Computed values

reactant adduct in the vapor-phase protolysis step RhF6 + N2H4 → Rh(NH2NH)F5 + HF, quartet PES; ωB97X-D3(BJ); H–F distance (bond formed in the reaction) 1.57 Å; Mayer bond order for the hydrogen–fluorine bond established in the course of the reaction 0.14
reactant adduct in the vapor-phase protolysis step TiF4 + HCOOH → Ti(HCOO)F3 + HF, singlet state; ωB97X-D3(BJ); H–F distance (bond formed in the reaction) 1.71 Å; Mayer bond order for the hydrogen–fluorine bond established in the course of the reaction 0.07
gas-phase reaction CH3C(O)OH + SiF(OSiH3)3 → HF + Si(OSiH3)3(OC(O)(CH3)), second reactant: a molecular model of a fluoride; surface modeled: silica; ωB97X-D3(BJ); r(H–F) for the bond formed in the first product 0.93 Å; Mayer bond index for the H-F bond formed in the first product 0.97; r_Si–O (new bond in product 2) 1.68 Å; Mayer bond order (MBO) of the newly formed Si–O bond in the second product 1.11; Hirshfeld atomic charge of silicon at the reaction centre in the second product 0.62 e
IrF6 + N2H4 → Ir(NH2NH)F5 + HF protolysis transition state in the gas phase, doublet path, step 1 of 2; ωB97X-D3(BJ) (remark: spin-contaminated); H–F distance (bond formed in the reaction) 0.99 Å; Mayer bond order for the hydrogen–fluorine bond established in the course of the reaction 0.78